First-principles data

HfAu5 (space group Cmmm), (010) surface, 12.0 Å film / HSE06 hybrid DFT / calculated band gap: 0.00 eV
BaSr₃CaZn (space group I4/mmm, No. 139) / GGA-PBEsol / volume: 42.7 Å³ per atom
WPt2Ni, (100) film, about 10 Å thick ({110} on the underlying tetragonal axes), with Pd for the outermost Ni / r2SCAN meta-GGA / work function: 5.35 eV
ordered Mg₀.₅Cd₀.₅S₀.₇₅Se₀.₂₅ (space group R3m, No. 160), Au atom occupying a Cd lattice site (AuCd) (next to 1 S and 3 Se), 1-in-8 replacement / HSE06 hybrid DFT (remark: doubtful: a missing or small moment may come from starting with too little spin, or none) / calculated widest gap near the Fermi level: 1.721 eV / calculated gap between filled and empty levels: 0.000 eV / net spin moment of the cell: 0.000 μB / largest spin moment on one atom: 0.000 μB
Ga₇As₅Sb₂ (space group R3m, No. 160), Zn atom occupying a Ga lattice site (ZnGa) (site 6 of 7), 14.3% Zn doping / HSE06 hybrid DFT / calculated gap between filled and empty levels: 0.000 eV
NbCrN (space group P4/nmm, No. 129), Al atom occupying a Cr lattice site (AlCr), 1-in-8 replacement / r2SCAN meta-GGA / density of states within about 0.4 eV of the Fermi level: 0.397 states/eV per atom
TaNb2Mo3 (space group Cmmm), Mn substituting for Mo (next to 4 Mo and 4 Nb), 1 in 12 / r²SCAN+rVV10 / substitution energy: 0.82 eV
Cs₄LiAg₃Ti₂Te₈ (space group C2, No. 5) / r2SCAN meta-GGA (remark: doubtful: it includes the strain energy of another functional's geometry) / formation energy: -0.97 eV per atom
ZrPtGa (space group P6₃/mmc, No. 194), neutral Ga-site vacancy (VGa), supercell size: 36 atoms / r2SCAN meta-GGA / density of states within about 0.4 eV of the Fermi level: 0.613 states/eV per atom
Ga₂AlPAs₂ (space group Imm2, No. 44), (010) surface, 11.9 Å thick film / HLE16 / electron affinity: 4.54 eV
Fe₆AlGe (space group P6̄m2, No. 187), neutral Fe-site vacancy (VFe) (site 2 of 2), 24-atom supercell, referenced to the pure elements / GGA-PBEsol / formation energy: 1.46 eV
W₂Fe₃Al₂ (space group R3m, No. 160), Co atom occupying a Fe lattice site (CoFe) (site 3 of 3), 1-in-12 replacement / optB86b-vdW (remark: doubtful: it includes the strain energy of another functional's geometry) / substitution energy: 0.21 eV
ordered PbS₀.₂Se₀.₆Te₀.₂ (space group Cm, No. 8), neutral Pb on the Se site (PbSe) (site 3 of 3), 30-atom supercell, referenced to the pure elements / SevenNet-l3i5 (machine-learned potential) / formation energy: 2.31 eV
Al₂BP₃ (space group Imm2, No. 44), (100) surface, 3.6 Å thick film / mTASK / ionization potential: 6.09 eV
TiSiSb (space group P4/nmm, No. 129), (100) surface, 10.8 Å thick film / PET-OMAD-S (machine-learned potential) / surface energy: 1.52 J/m²
K4CuAgSbBi (space group Cm) / N12 / mean electron effective mass: 0.19 electron masses
TaNbP2 (space group C2) / r2SCAN meta-GGA / formation energy: -1.07 eV per atom
Ta₃Nb₂Ge (space group Cmmm, No. 65) / DFT-LDA / density of states within about 0.4 eV of the Fermi level: 0.789 states/eV per atom
La₂YSnN (space group P2/m, No. 10), Sc atom occupying an Y lattice site (ScY), 1-in-6 replacement / mBEEF (remark: doubtful: it includes the strain energy of another functional's geometry) / substitution energy: 0.15 eV
Be2Zn5Hg3Te10 (space group Pm) / GGA-PBEsol / formation energy: -0.27 eV per atom
CuInSn (space group R-3m) / GGA-PBEsol / density of states within about 0.4 eV of the Fermi level: 0.373 states/eV per atom
MgRhSb (space group F-43m) / AM05 / density of states within about 0.4 eV of the Fermi level: 0.591 states/eV per atom
TaAsTe (space group Immm, No. 71), (001) surface, 6.4 Å thick film / r2SCAN meta-GGA / work function: 4.85 eV
LaNi₂SbN (space group Cmcm, No. 63) / MACE-MPA-0 (machine-learned potential) / formation energy: -0.67 eV per atom